Simulation summary

| Compound | System | Method | Remark | Result |
|---|---|---|---|---|
| pristine TiN(100) | reaction Ru(tmm)(CO)3 → Ru(tmm)(CO)2* + CO* (Ru(tmm)(CO)3 = tricarbonyl(trimethylenemethane)ruthenium) at a full inhibitor layer of isopropanol (bound by iPrOH → C3H7O* + ½ H2; 5.0 per nm²), less one molecule per cell,, 1.78 nm² supercell | rev-vdW-DF2//r²SCAN+rVV10 | not checked against measurements; from a constrained structure, not a true saddle; its electronic state is in doubt; the top may be a constrained point on the way into the layer | activation barrier (from the adsorbed state) 1.55 eV |
| clean distorted cubic-phase TaN(100) | reaction EtOH → OEt* + H* (by O-H scission, with the H going to the surface's N; EtOH = ethanol), 1.54 nm² supercell | rev-vdW-DF2//r²SCAN+rVV10 | r2SCAN+rVV10 missed its lab check on barriers; a structure isn't fully relaxed; its electronic state is in doubt; the ideal slab's distortion is peculiar to this cell | activation barrier (from the adsorbed state) 0.29 eV; transition-state energy (relative to the separated reactants) -0.80 eV |
| Cu2O(100) with 5.6 bridging OH per nm² (a model of copper's native oxide), carrying the product of Mo(cht)(CO)3 → Mo(cht)(CO)2* + CO | reaction Mo(cht)(CO)2* + H2 → MoH(CO)2(cht·H)*, 1.43 nm² supercell | r²SCAN+rVV10 | not checked against measurements; the reference surface relaxed to a lower form | activation barrier (from the adsorbed state) 1.17 eV; transition-state energy (relative to the separated reactants) 1.07 eV; reaction energy (from the separated reactants to the adsorbed products) 0.47 eV |
| m-HfO₂(1̄11) with surface hydroxyls present as bridging OH (2.3 nm⁻²) and terminal OH (2.3 nm⁻²) | reaction O-H* + Hf(NEtMe)4 → O-Hf(NEtMe)3* + HNEtMe (Hf(NEtMe)4 = tetrakis(ethylmethylamido)hafnium), 1.31 nm² supercell | rev-vdW-DF2//r²SCAN+rVV10 | r2SCAN+rVV10 missed its lab check on barriers | activation barrier (from the adsorbed state) 0.19 eV; transition-state energy (relative to the separated reactants) -1.58 eV |